TiVWIr in F-43m, cubic by r2SCAN meta-GGA → formation energy from the elements -0.48 eV per atom
Ag₂Ga₂GeO₆ in C2/m, monoclinic by r2SCAN meta-GGA → formation energy from the elements -1.48 eV per atom
RuRh₃Ga₄ in P4/mmm, tetragonal by r2SCAN meta-GGA → formation energy from the elements -0.67 eV per atom
Cs₄NaAg₃F₁₂ in I4/mmm, tetragonal by r2SCAN meta-GGA → formation energy from the elements -2.23 eV per atom
AuAsO₄ in Cc, monoclinic by r2SCAN+rVV10 → formation energy from the elements -0.73 eV per atom
CaLa₂ZrO₆ in R-3, rhombohedral by r2SCAN meta-GGA → formation energy from the elements -3.62 eV per atom
KTl₂TaCl₈ in P-1, triclinic by r2SCAN+rVV10 → formation energy from the elements -1.59 eV per atom
SrCuSn₆ in P4/mmm, tetragonal by r2SCAN meta-GGA → formation energy from the elements -0.07 eV per atom
Rb2InCrI6 in I4/m by r2SCAN+U+rVV10 → formation energy from the elements -1.00 eV per atom
C12H12CoN10O10S2 in P-1 by r2SCAN+rVV10 → formation energy from the elements -0.21 eV per atom
Ti₃NbIn₂ in P-3m1, trigonal by r2SCAN meta-GGA → formation energy from the elements -0.23 eV per atom
TbMnSi in P4/nmm, tetragonal by r2SCAN meta-GGA → formation energy from the elements -0.67 eV per atom
BaYAu₂ in P4/mmm, tetragonal by r2SCAN meta-GGA → formation energy from the elements -0.81 eV per atom
NH4K5Zn4Sn5S17 in I-4m2 by r2SCAN+rVV10 → formation energy from the elements -0.84 eV per atom
Ti₅Ir₄Pd in P4/mmm, tetragonal by r2SCAN meta-GGA → formation energy from the elements -0.86 eV per atom
AcNpN₂I in P2₁/m, monoclinic by r2SCAN+rVV10 → formation energy from the elements -1.68 eV per atom